r²SCAN run on tetragonal AlMg2N2I (I-4m2, tetragonal), Mg_Al^0, 30-atom cell, μ_i = μ_i(pure element) finished: formation energy = 0.99 eV
rev-vdW-DF2 run on orthorhombic GaMoAs (Fmm2, orthorhombic), v_Mo^0, +0.8% biaxial (110) strain, 27-atom supercell, elemental reference states (remark: doubtful: it includes the strain energy of another functional's geometry) finished: formation energy = 1.56 eV
PET-MAD-S 1.6 (machine-learned potential) run on WNbS4, v_Nb^0 in a sheet, 36-atom cell, μ_i = μ_i(pure element) finished: formation energy = 6.74 eV
r²SCAN run on MgCdHgTe3 (Imm2), neutral Te vacancy (next to 2 Cd and 2 Mg), 30-atom cell, from the pure elements finished: formation energy = 3.08 eV
PBE+D3(BJ) run on rhombohedral ordered Ga0.4Al0.6Sb (R3m, rhombohedral), O_i^0, 30-atom cell, μ_i = μ_i(pure element) (remark: doubtful: it includes the strain energy of another functional's geometry) finished: formation energy = -2.50 eV
PET-OMat-S+D3(BJ) (machine-learned potential) run on rhombohedral ordered WS1.5Se0.5 (R3m, rhombohedral), v_W^0 (next to 6 S), 24-atom cell, μ_i = μ_i(pure element) finished: formation energy = 6.17 eV
PBE run on tetragonal TaTiSr2O6 (P4/mmm, tetragonal), v_O^0 (next to 1 Ta and 1 Ti), 30-atom cell, μ_i = μ_i(pure element) finished: formation energy = 6.22 eV
PET-OMAD-S (machine-learned potential) run on tetragonal ZnCu2Ni (P4/mmm, tetragonal), Cu_Zn^0, -1.6% biaxial (001) strain, 32-atom supercell, elemental reference states finished: formation energy = 0.58 eV
PBE+D4 run on trigonal AlGa2P3 (P3m1, trigonal), v_Al^0 (site 1 of 2), 36-atom cell, μ_i = μ_i(pure element) (remark: doubtful: it includes the strain energy of another functional's geometry) finished: formation energy = 5.17 eV
MACE-MPA-0 (machine-learned potential) run on CaAuAs (P63/mmc), neutral Au vacancy, 24-atom cell, from the pure elements finished: formation energy = 0.46 eV
PBEsol run on HfSnGe2O8 (Cmm2), neutral H interstitial, 24-atom cell, from the pure elements finished: formation energy = 1.00 eV
LDA run on GaS, neutral Ga vacancy in a sheet, 36-atom cell, S-rich (remark: doubtful: it includes the strain energy of another functional's geometry) finished: formation energy = 2.24 eV
PBEsol run on monoclinic SnGe3Si2N8 (Pm, monoclinic), v_N^0 (site 1 of 8), 28-atom cell, μ_i = μ_i(pure element) finished: formation energy = 3.99 eV
LDA run on rhombohedral Bi2MnSe2Te2 (R-3m, rhombohedral), Mn_Te^0, 28-atom cell, μ_i = μ_i(pure element) (remark: doubtful: it includes the strain energy of another functional's geometry) finished: formation energy = 2.86 eV
MACE-MPA-0+D3(BJ) (machine-learned potential) run on monoclinic ordered Mg0.375Zn0.625O (Cm, monoclinic), Mg_Zn^0 (site 1 of 4), 32-atom cell, μ_i = μ_i(pure element) finished: formation energy = -2.55 eV
LDA run on Mo3WS8 (Imm2), neutral S vacancy (site 4 of 4), 24-atom cell, from the pure elements (remark: doubtful: it includes the strain energy of another functional's geometry) finished: formation energy = 3.61 eV